Simulation summary

With ωB97M-V without VV10//ωB97X-D3(BJ), we obtain for gaseous Mg(SiMe3)Cl (name: chloro(trimethylsilyl)magnesium) (remark: not checked against measurements) an isotropic static electronic polarizability of 17.2 Å^3.
With ωB97M-V without VV10//ωB97X-D3(BJ), we obtain for gaseous SbCl3(thf) (name: trichloro(tetrahydrofuran)antimony) (remark: not checked against measurements) an isotropic static electronic polarizability of 20.2 Å^3.
Calculations on gaseous Cu(acac)(PMe3) (name: (acetylacetonato)(trimethylphosphine)copper) with ωB97M-V without VV10//ωB97X-D3(BJ) (remark: not checked against measurements) yield an isotropic static electronic polarizability of 23.9 Å^3.